Simulation summary

r2SCAN+rVV10 shifted to the HSE06 gap gives Rb₂CeNpS₄ [P2/m] a calculated absorption onset relative to the band gap of 0.43 eV, a photon energy hν at the 10 per micron onset of direct absorption of 2.78 eV, an absorption coefficient at 589 nm from direct transitions of 0.00 per μm and an ideal solar cell efficiency η (thickness L = 0.5 μm, direct absorption) of 13.7 %.
r²SCAN predicts that VPd₉In₂ [P4/mmm] has a formation enthalpy of -0.43 eV atom⁻¹.
HSE gives LuWO₄ [I4₁/a] a calculated band gap of 1.75 eV.
r2SCAN+U predicts that CoV₂O₆·2H₂O [Pnma] has a calculated smallest valence-to-conduction band separation at the same k-point of 2.42 eV.